vdW-DF2 gives AgY5Se8 (space group I-4, tetragonal) (remark: doubtful) a hole eff. mass (directional harmonic avg.) of 1.520 m_0.
HSE06 gives NbScCaRaO6 (space group F-43m, cubic) (remark: doubtful) a hole eff. mass (directional harmonic avg.) of 1.345 m_0.
LDA gives fcc Ar (space group Fm-3m) (+0.8% biaxial strain in the (111) plane) (remark: doubtful) a hole eff. mass (directional harmonic avg.) of 1.940 m_0.
HSE06 predicts that Cs4HClBr2 (space group P2/m, monoclinic) (remark: doubtful) has a hole eff. mass (directional harmonic avg.) of 3.221 m_0.
rVV10 gives C4H8N2O3 (space group P21, monoclinic) (at 1 GPa) a hole eff. mass (directional harmonic avg.) of 2.485 m_0.
r²SCAN+D4 gives Li12As2BiP (space group Imm2) (-2.4% uniaxial strain along [010]) (remark: doubtful) a hole eff. mass (directional harmonic avg.) of 0.437 m_0.
PBEsol gives KHBr2 (space group I4/mcm) a hole eff. mass (directional harmonic avg.) of 0.972 m_0, a VRH shear modulus G of 7.21 GPa, an aggregate Young's modulus Y (VRH) of 18.29 GPa, an elastic modulus C11 of 26.25 GPa and an elastic modulus C12 of 13.67 GPa.
HSE06 predicts that ScHgCsF6 (space group P312, trigonal) (remark: doubtful: two programs disagree under PBEsol) has a hole eff. mass (directional harmonic avg.) of 6.020 m_0.
MS-B86bl gives cubic potassium cadmium fluoride (remark: doubtful) a hole eff. mass (directional harmonic avg.) of 1.076 m_0.
HSE06 predicts that CrLiKO4 (space group I-4, tetragonal) (+2% biaxial strain in the (001) plane) (remark: doubtful) has a hole eff. mass (directional harmonic avg.) of 6.293 m_0.
LDA predicts that PbHgMg4Se4Te2 (space group Cm, monoclinic) (+3% biaxial strain in the (010) plane, other dimensions held) has a hole eff. mass (directional harmonic avg.) of 0.844 m_0.
PBEsol gives PbCs2F2I4 (space group I4/mmm, tetragonal) (remark: doubtful: the gap is so narrow that the bands may be inverted) a hole eff. mass (directional harmonic avg.) of 0.724 m_0.
r2SCAN predicts that Pb2Hf2ZrO8 (space group C2/m) (at 15 GPa) has a hole eff. mass (directional harmonic avg.) of 0.754 m_0 and a median photon energy of the optical transitions of 7.910 eV.
PBEsol predicts that wurtzite lithium bromide has a hole eff. mass (directional harmonic avg.) of 1.048 m_0.
r2SCAN predicts that MgAu2SiS2Se2 (space group C2) (remark: doubtful) has a hole eff. mass (directional harmonic avg.) of 1.077 m_0.
PBEsol gives TiMgP2O8 (space group C2/m, monoclinic) (remark: doubtful) a hole eff. mass (directional harmonic avg.) of 2.384 m_0.
r2SCAN predicts that GaInAl4P4As2 (space group Cm, monoclinic) (+1.5% uniaxial strain along [001]) has a hole eff. mass (directional harmonic avg.) of 0.281 m_0, an E(ε) − E(0) of 1.864 meV atom⁻¹ and a uniaxial stress σ (positive in tension) of 1.833 GPa.
HSE06 gives SnTi2Ca2O8 (space group C2/m, monoclinic) (+3% uniaxial strain along [001]) (remark: doubtful) a hole eff. mass (directional harmonic avg.) of 2.573 m_0.
MS0 predicts that C4H6Cl10Ge4 (space group P-1) has a hole eff. mass (directional harmonic avg.) of 1.986 m_0.
TASK predicts that VMg2O3 (space group Immm, orthorhombic) (remark: doubtful) has a hole eff. mass (directional harmonic avg.) of 3.649 m_0.
PBEsol predicts that CsAgBr2 (space group P4/nmm) has a hole eff. mass (directional harmonic avg.) of 0.979 m_0, a VRH shear modulus G of 3.97 GPa, an aggregate Young's modulus Y (VRH) of 11.10 GPa, an elastic modulus C11 of 23.56 GPa and an elastic modulus C12 of 22.97 GPa.
TASK gives AuCuCs2Cl2Br4 (space group I4/mmm, tetragonal) a hole eff. mass (directional harmonic avg.) of 0.385 m_0.
PBEsol predicts that La3Y2LuO9 (space group P3m1) (-2.25% biaxial strain in the (10-10) plane) (remark: doubtful) has a hole eff. mass (directional harmonic avg.) of 3.566 m_0.
r2SCAN predicts that CuKRb2Cs2Sb2 (space group R-3m, rhombohedral) (-1% biaxial strain in the (10-10) plane) (remark: doubtful) has a hole eff. mass (directional harmonic avg.) of 1.662 m_0.